Computed values

Within ωB97M-V/SMD//B3LYP-D4, the reaction SiH2(SiH3)-SiH3 + HF (Si-Si cleavage, aqueous, Si cluster model) (associative pathway, 2 additional explicit waters, etchant concentration 1 mol/L) (remark: this method missed its lab check; the change with temperature is unreliable) is found to have a ΔG‡ at 80 °C (maximum rise in G from the reactants or any prior minimum) of 129.3 kJ/mol and a log10 k (Eyring, per bond, k in s⁻¹, 80 °C, 1 M etchant) of -6.3.
Within DFT-PBEsol, Ru in place of Si at the WSi2(110) (tetragonal) / TiN(111) (Ti-terminated) coincidence interface (areal solute density 1/0.71 nm⁻², commensurate 4:9 surface cells, θ = 0.2°, ε(TiN) = 1.2%, 0.4%) (remark: not checked against measurements; an idealized interface, with no sites tried inside the TiN) is found to have an E_seg,min (from a substitutional site in bulk WSi2, negative if bound) of -2.38 eV.
A surface Ti atom (bonded to 5 O, and to O of the adsorbate; 1.3 Å below the adsorbate-free surface's top heavy atom) beside the adsorbed product of the step O-TiI3* + H2O → O-TiI2(OH)* + HI (earlier: TiI4 binds at O-H and loses I as HI) on hydroxylated anatase TiO2(001), with 4.7 terminal OH per nm² (coverage 0.78 per nm²) was studied in r2SCAN ΔSCF on r2SCAN+rVV10 geometries (remark: its lab check passed, but had no case like this; the real surface's full reconstruction is left out; the product may have lower forms; less sure, as electrons probably drifted into a level that the hole pulls down; less sure for a transition metal in a compound), where its Ti 2p3/2 binding energy shift relative to the substrate peak equals -0.20 eV and its final-state contribution to the Ti 2p3/2 core-level shift relative to the substrate peak equals -0.08 eV.
Within hybrid DFT (HSE06), the Zn_Al-F_O complex in alpha-Al2O3 in R-3c, no. 167 (charge -1, spin 1/2, about C1 symmetry, nucleus: O with 4 Al at 1.85 to 2.02 Å, 3.1 Å from the atom with the most spin) (remark: this charge is never the stable one) is found to have a PAW-sphere p spin population of the atom of 0.028 electrons.
Within LAK ΔSCF on r2SCAN geometries, an O atom (neighbours Ga at 1.93 Å (which has 5 O), In at 2.12 Å (6 O), In at 2.27 Å (5 O), Zn at 2.31 Å (4 O); 2.5 Å from the defect) at an O vacancy with one H 2.8 Å away (charge -1; as H on metal; the missing O was bonded to 3 In; the metals nearest to the vacant site are In at 1.9 Å, In at 2.0 Å, In at 2.5 Å, In at 3.1 Å and In at 3.2 Å) in a-In–Ga–Zn–O with cation ratio In:Ga:Zn = 4:2:3 (remark: not checked against measurements; a learned potential made the glass; metals trap two of the electrons, and in HSE06 such forms are almost never as stable as charge +1; without the cell's charged background, about 0.2 eV higher per unit of positive charge) is found to have an O 1s chemical shift in binding energy, referenced to the average of all O sites in the defect-free film of -0.51 eV.
Within a mean-field microkinetic model on r2SCAN+rVV10//rev-vdW-DF2 (worse than guessing on published processes), a thermal MoBr4–SiHCl3–H2 ABC ALD cycle for MoSi2 on the Mo/Si-terminated (110) face of tetragonal MoSi2 (doses: 10 Pa for 2 s then 100 Pa for 10 s then 100 Pa for 10 s, with 5 s purges) (remark: this model missed its lab check; growth from the precursor alone may be false; some by-products' volatility is assumed; self-limited growth; the outcome rests on a by-product's vapour pressure, which is very unsure) is found to have a net number of Mo atoms deposited per unit area per cycle at 400 °C of 11 atoms/nm² and a net number of Si atoms deposited per unit area per cycle at 400 °C of 22 atoms/nm².
tetragonal SiO2 in P42/mnm, no. 136 (rutile-type, [001] uniaxial tension, all other stress components relaxed) was studied in DFT-PBEsol (remark: not checked against measurements; in r2SCAN an instability sets in before the peak), where its ε_eng at peak tensile stress equals 25 %.
the Pt(111)/wz-AlN(0001)/Pt(111) heterostructure under short-circuit conditions (8 cation planes thick, fcc Pt strained to fit the film, single domain, with 1/3 O added for each outermost cation at its top interface, at the top electrode) was studied in PBEsol on r2SCAN+rVV10 geometries (remark: the same calculation in r2SCAN+rVV10 missed its lab check; an electrode reconstructed; an interface reacted; includes any change in the interface's bonding), where its Φ_n(P away from electrode) − Φ_n(P toward electrode) equals 1.08 eV.
A Li_C center in 3C-SiC (q = +1, 2 unpaired spins, Li relaxed into an interstitial-vacancy-like geometry) was studied in DFT (r2SCAN), where its distance r(Li–Si) to the 7th nearest Si (counting atoms neighbouring Li or its site before relaxation) equals 3.39 angstrom.
In-Gd codoped zincblende AlN with 4.17% and 4.17% of the cations replaced, respectively (zero stress, one Al44In2Gd2N48 special quasirandom structure (SQS)) was studied in r2SCAN+rVV10, where its cell volume per cation equals 21.72 Å3.
The band of the Mo-O stretch of O bonded to Mo and two Ru (one mode per cell) at the reacting site after the step MoO2Cl2 → MoO2Cl* + Cl* on Ru(0001) with 0.25 ML of O in hcp hollows, (2×2) (slab model with a cell area of 1.0 nm²) was studied in r2SCAN+rVV10 (remark: not checked against measurements; the product may have lower forms), where its I_IR per cell (E ⊥ surface) equals 2.6 km/mol.
the reaction of aqueous HF plus H3O⁺ that breaks the Mo–N bond in a MoO2(OH)-NHMoO2OH cluster representing the oxidized surface of molybdenum nitride (microsolvated by 3 additional H2O, c(preassociated etchant) = 1 mol/L, entering ligand first adds to the metal center) was studied in ωB97M-V/SMD//B3LYP-D4 (remark: this method missed its lab check; the metal has fewer neighbors than in many solids, so may react far more easily than its film; the metal may hold too few waters; ωB97M-V's barriers on metals are below measured ones; forms with a further bridge, which can be much lower, were left out), where its ΔG‡ at 25 °C (maximum rise in G from the reactants or any prior minimum) equals 35.6 kJ/mol and its log10 k (Eyring, per bond, k in s⁻¹, 25 °C, 1 M preassociated etchant) equals 6.6.
atomic N adsorbed on Pt(111), with a quarter layer of O in fcc hollows (2×2) (coverage 0.94 per nm², reacted: NO (with O from the surface, on Pt)) was studied in r2SCAN+rVV10 (remark: not checked against measurements; other products may be lower), where its adsorption energy of the reacted state relative to the gas-phase molecule (negative if exothermic) equals -4.54 eV.
C occupying one Si site near the interface between (0001)-oriented 4H-SiC and its Al2O3 overlayer (Si-terminated (0001) 4H-SiC/Al2O3 interface 1, site 3.4 Å from it on the 4H-SiC side, bonded to 4 C) was studied in DFT (r2SCAN) (remark: one site in one model; shallow levels aren't counted), where its stable charge state q for all Fermi levels in the 4H-SiC gap equals 0.00 e.
Within optB88-vdW//rev-vdW-DF2, Al(CH3)2Cl* → Al(CH3)Cl* + CH3* on F-precovered, Al-terminated RuAl(100) (13.0 F/nm²) (periodic surface cell of 1.07 square nanometres) (remark: the same calculation in rev-vdW-DF2 missed its lab check on clean surfaces' barriers; the barrier may be too high, as the path starts above the reactants' lowest state; the surface itself rearranges; the layer rearranges into a higher form than its reference, and a lower one may exist; any barrier to entering the layer is left out) is found to have a transition-state energy relative to the gas-phase reactant of -0.81 eV.
Rh(CH2CHCH2)3 on NH-precovered Rh(211) (7.9 NH/nm²) (periodic surface cell of 1.78 square nanometres) was studied in RPBE//rev-vdW-DF2 (remark: the same calculation in rev-vdW-DF2 missed its lab check on clean surfaces; an adsorbed state may be short-lived), where its adsorption energy, with more negative values meaning stronger binding equals 1.02 eV.
Within ωB97X-D3(BJ), the gas-phase ligand exchange Ru(acac)2(CO)2 + AlCl3 → Ru(acac)Cl(CO)2 + Al(acac)Cl2 (acac: acetylacetonate) is found to have an entropy of the singlet transition state for step 2 of 2 relative to the separated reactants at 298 K and 1 bar of -209.4 J/(mol K) and a zero-point vibrational energy (ZPVE) of the transition state relative to the separated reactants for singlet step 2 of 2 of 5.3 kJ/mol.
the reaction AlH3(N(CH3)3)* → AlH3* + N(CH3)3* on Al-terminated Al3Ti(110) precovered with 15.0 F per nm² (periodic surface cell of 1.4 square nanometres) was studied in harmonic transition-state theory on r2SCAN+rVV10//rev-vdW-DF2 (remark: the same calculation in rev-vdW-DF2 missed its lab check on clean surfaces' barriers; the surface itself rearranges; counts from the reactant's rearranged layer; may include a further rebuilding of the surface; may be too fast, as any rise to the separated fragments isn't counted), where its log10 of the reactive sticking coefficient at 300 °C, neglecting site blocking by the layer equals -11.6.
Within DFT (LDA), layered hexagonal Al0.67Sc0.33N (layers constrained to be planar) co-doped with 4.17% Si on the cation sublattice and 4.17% C on the anion sublattice (zero stress, one Al30Sc16Si2C2N46 special quasirandom structure (SQS)) (remark: not checked against measurements) is found to have an a-axis length of 3.399 angstrom and a cell length c of 4.255 angstrom.
a 6-atom Ag cluster on hydroxylated monoclinic HfO2(-111), with 2.3 terminal OH and 2.3 bridging OH per nm² (no chemical reaction with the support) was studied in rev-vdW-DF2 (remark: the same calculation in r2SCAN+rVV10 missed its lab check), where its total energy difference, heaped or upright configuration minus flat-lying configuration equals -0.35 eV.
the reaction Me-amd* → CH3CNCH3* + CH3N* on Al/Cu-terminated θ-CuAl2(101) (Me-amd: N,N'-dimethylacetamidinate) was studied in harmonic transition-state theory on optB88-vdW//rev-vdW-DF2 (remark: the same calculation in rev-vdW-DF2 missed its lab check on barriers), where its log₁₀ of the forward rate constant k_f (s⁻¹) at 200 °C equals 2.5, its log₁₀ of the forward rate constant k_f (s⁻¹) at 300 °C equals 4.3, its log₁₀ of the forward rate constant k_f (s⁻¹) at 400 °C equals 5.6 and its log10 of the reverse reaction rate per site in s⁻¹ at unit coverages and 300 °C equals 1.8.
Within rev-vdW-DF2//r2SCAN+rVV10, the reaction 1/2 Cl2(g) → Cl(surface) on initially clean Ge(100)-p(2×2) with buckled dimers after adsorption of 7.8 Cl atoms per nm² (in-plane supercell area: 1.28 nm2) (remark: r2SCAN+rVV10 missed its lab check on metals; a rebuilt layer, which a real surface needn't reach) is found to have a mean energy change of the reaction on going from zero to this coverage of -1.76 eV and a mean ΔE_rxn from 6.2 nm⁻² up to this coverage of -0.99 eV.
Within transition-state theory with Eckart tunneling on PW6B95-D3(BJ)//ωB97X-D3(BJ), the gas-phase protolysis Nb(CH3)3Cl2 + CH3OH → Nb(CH3O)(CH3)2Cl2 + CH4 (remark: the same calculation in ωB97M-V missed its lab check on rates) is found to have a log10 of the high-pressure-limit rate constant (cm³ molecule⁻¹ s⁻¹) at 100 °C of -19.8, a log10 of the high-pressure-limit rate constant (cm³ molecule⁻¹ s⁻¹) at 200 °C of -18.9, a log10 of the high-pressure-limit rate constant (cm³ molecule⁻¹ s⁻¹) at 300 °C of -18.1 and a log10 of the high-pressure-limit rate constant (cm³ molecule⁻¹ s⁻¹) at 400 °C of -17.6.
Within r2SCAN on HSE06 geometries, Hf on Si's site next to P on Si's site in β-Si3N4 in P63/m (charge 0, spin 1/2, about C1 symmetry, nucleus: Hf with 5 N at 1.99 to 2.71 Å, part of the defect and with the most spin) (remark: this charge is never the stable one) is found to have a N↑ − N↓ in the atom's Voronoi cell of 0.363 electrons.